* aqueous-phase oxidative attack of H2SO5 on the Ge–Ge bond of a GeH(GeH3)2-GeH3 cluster representing germanium, 3 additional explicit water molecules, 1 M preassociated etchant, single-step oxidation: ωB97M-V/SMD//B3LYP-D4 (remark: this method missed its lab check; probably too high, as this functional overestimates saddles with a long O-O bond) electronic energy of the transition state relative to the separated reactants (2 Ge-O bonds form, Ge-Ge breaks and O-O breaks) 93.4 kJ/mol